a fit to the RPA's screening (on r2SCAN's bands) run on Ga5AgSe8 [P-42m, tetragonal] finished: screening wave vector = 1.21 Å⁻¹
the study of a defect (r2SCAN, along one configuration coordinate) run on Ti2Zr3Pb5O15 [Cm, monoclinic], Al substituting for Ti (AlTi) finished: full width at half-maximum (FWHM) of the defect-related PL band at 300 K = 0.60 eV, Huang-Rhys factor of the defect = 21.2
hybrid DFT (HSE06) run on BaCs2P2O6 [R-3m, rhombohedral] finished: theoretical smallest direct gap = 6.44 eV, theoretical band gap with SOC = 6.04 eV
DFT (PBEsol) run on Ta3Pd2 [I4/mmm] finished: net magnetization = 0.0 μB/atom
DFT (r2SCAN) run on Al2Cr3B4 [Immm, orthorhombic] finished: highest magnetic moment on any atom = 1.79 μB, μ_0M = 0.00 T, abs((N_↑ − N_↓)/(N_↑ + N_↓)) at E_F = 0.00 %, magnetic energy difference ΔE = E_other − E_FM (lowest-energy other order) = -78 meV per magnetic atom
DFT (r2SCAN) run on NiW3B3 [Cmcm, orthorhombic], (1 1 3) surface plane, no spin finished: surface energy per unit area = 3.0 J/m^2
r2SCAN+rVV10 run on Zr6N [P-31m], (0001) surface finished: electron work function = 4.4 eV
DFT (r2SCAN) run on AlGaSb2 [I-42d, tetragonal] finished: net magnetization = 0.0 μB/atom
DFT (r2SCAN) run on NbAl11Sr8O24Se2 [P-4, tetragonal] finished: bulk elastic modulus = 79 GPa
hybrid DFT (HSE06) run on Y2Ba9Si6O24 [R-3, rhombohedral] finished: theoretical bandgap energy = 6.3 eV
the study of a defect (r2SCAN, along one configuration coordinate) run on tetragonal YOF, Zn substituting for Y (ZnY) finished: full width at half-maximum (FWHM) of the defect-related PL band at 300 K = 0.73 eV, Huang-Rhys factor of the defect = 16.5
r2SCAN+rVV10 run on Zn2CdMgS4 [I-4, tetragonal] finished: energy of the next band above the CBM at the same k-point, relative to the CBM = 1.16 eV, minimum VB1–VB2 splitting over states near the VBM = 0.00 eV, m_h* along the lightest direction = 0.95 m_0, maximum eigenvalue of the hole effective-mass tensor = 0.99 m_0, magnitude of the exchange splitting of the valence band edge = 0.00 eV, splitting between the top two valence bands at the VBM = 0.00 eV